First-principles data

P diffusing interstitially in Ba2SrAl2P4 in C2/m (path: the easiest that leads in all three directions) was studied in r2SCAN+rVV10 on a learned potential's paths, where its 3D migration barrier equals 2.39 eV.
Within r2SCAN on a learned potential's paths, Cu diffusing interstitially in CaYCuTe2S in Cmcm (ion charge: 1, path: the easiest that leads in all three directions) is found to have a 3D migration barrier of 1.20 eV.
Within r2SCAN on a learned potential's paths, Co diffusing interstitially in hcp Co in P63/mmc (path: the easiest that leads in all three directions) is found to have a 3D migration barrier of 0.35 eV.
Within r2SCAN on a learned potential's paths, vacancy-mediated Gd self-diffusion in fergusonite GdTaO4 in C2/c (ion charge: 3, path: the easiest that leads in all three directions) is found to have a 3D migration barrier of 3.45 eV.
Within r2SCAN on a learned potential's paths, vacancy-mediated S self-diffusion in Sc2S3 in Fddd (ion charge: -2, path: the easiest that leads in all three directions) is found to have a 3D migration barrier of 1.99 eV.
Within r2SCAN on a learned potential's paths, S diffusing interstitially in tolovkite (IrSbS) (path: the easiest that leads in all three directions) is found to have a 3D migration barrier of 1.08 eV.
Vacancy-mediated B self-diffusion in Mg2Rh5GeB2 in P4/mbm (path: the easiest that leads in all three directions) was studied in r2SCAN on a learned potential's paths, where its 3D migration barrier equals 3.56 eV.
Se diffusing interstitially in rocksalt BaSe in Fm-3m (path: the easiest that leads in all three directions) was studied in r2SCAN+rVV10 on a learned potential's paths, where its 3D migration barrier equals 0.30 eV.
Within r2SCAN+rVV10 on a learned potential's paths, Ag migration by the vacancy mechanism in AgHgSI in Pmma (charge: 1, path: the easiest that leads in all three directions) is found to have a 3D migration barrier of 0.88 eV.
Within r2SCAN+rVV10 on a learned potential's paths, vacancy-mediated K self-diffusion in K2P2S6 in Immm (ion charge: 1, path: the easiest that leads in all three directions) is found to have a 3D migration barrier of 1.27 eV.
Vacancy-mediated Mg self-diffusion in MgB4 in Pnma (path: the easiest that leads in all three directions) was studied in r2SCAN on a learned potential's paths, where its 3D migration barrier equals 0.78 eV.
Within r2SCAN on a learned potential's paths, Cu migration by the interstitial mechanism in Cu2HgSiS4 in Pmn21 (charge: 1, path: the easiest that leads in all three directions) is found to have a 3D migration barrier of 0.42 eV.